Simulation summary

formula  method  remark  rate per path of exchange with a surface atom (25 °C) [s⁻¹]  rate per path of exchange with a surface atom (100 °C) [s⁻¹]  rate per path of exchange with a surface atom (250 °C) [s⁻¹]  rate per path of exchange with a surface atom (400 °C) [s⁻¹]
single ruthenium adatom on Cu(111) whose surface layer is a quarter Cr  transition-state theory on PBEsol  not checked against measurements; the search for paths was incomplete; a lower route may have been missed; the program warned about an electronic state; functionals disagree on its spin; the added element's arrangement is assumed; the prefactor is assumed, and may be tenfold off  1.1e-11  5e-07  0.10  91